Si (elemental silicon), $\mathrm{C_{i}}$–$\mathrm{B_{Si}}$ complex, charge 0, spin 1/2, about C2v symmetry, nucleus: Si with 4 Si at 2.34 to 2.36 Å, 3.37 Å from the atom with the most spin, mean of 4 alike; PBEsol on HSE06 geometries (remark: the isotropic part lacks core polarization); isotropic ²⁹Si hyperfine parameter A$_{iso}$ -26.6 MHz; anisotropic HF interaction constant b for ²⁹Si (defined by A∥ = a + 2b) -2.82 MHz